DFT results

According to vdW-DF-cx, a (10-10) slab of Be2Cr (space group P63/mmc) (7.3 Å thin film) (remark: doubtful: it includes the strain energy of another functional's geometry) has a surface energy of 4.07 J/m².
At the PBE+D4 level, a (010) slab of In3Al2NAs4 (space group R3m) (4.0 Å thin film) (remark: doubtful: it includes the strain energy of another functional's geometry) shows a surface energy of 0.58 J/m².
According to MEAM (force field), a (11-20) slab of NiCu (space group P-6m2) (7.4 Å thin film) has a surface energy of 1.61 J/m².
According to r²SCAN, the (010) surface of Zr2NbCN2 (space group Imm2) (4.5 Å film) has a surface energy of 1.59 J/m².